First-principles data

PBEsol run on Ga3PAs2 (space group Imm2, no. 44), (010)-oriented surface, t_film = 11.8 Å finished: ionization energy = 5.0 eV
r2SCAN+D3(BJ)-ATM run on Sc3AlN4 (space group R-3m), (11-20) surface, 6.2 Å film finished: electron affinity = 2.3 eV
PBE run on Sr2NbTiO6 (space group P4/mmm, no. 123) finished: density of states within about 0.4 eV of the Fermi level = 0.211 states/eV per atom
LDA run on RuAl2 (space group I4/mmm, no. 139), Au incorporated on the Ru sublattice, 1-in-9 replacement (remark: doubtful: the moment doesn't fit the electron count, so bands are partly filled on this k-mesh) finished: net spin moment of the cell = 0.524 μB, largest spin moment on one atom = 0.082 μB
PBE run on cubic NiO, neutral Ni vacancy, supercell size: 32 atoms (remark: doubtful) finished: mean outward shift of the defect site's first shell of neighbours = 0.172 Å, largest shift of a host atom = 0.172 Å
PBEsol run on Ge3Si3N8 (space group Imm2, no. 44), C incorporated on the N sublattice (site 4 of 4), 1-in-16 replacement (remark: doubtful: it includes the strain energy of another functional's geometry) finished: substitution energy = 3.7 eV
r2SCAN run on Sc8P3I3 (space group P-1), Te substituting for I (site 1 of 2), 1 in 6 finished: density of states within about 0.4 eV of the Fermi level = 0.686 states/eV per atom
PBE+D3 run on wurtzite SnC (space group P63mc), neutral Sn interstitial, 36-atom cell, C-rich (remark: doubtful: it includes the strain energy of another functional's geometry) finished: formation energy = 7.3 eV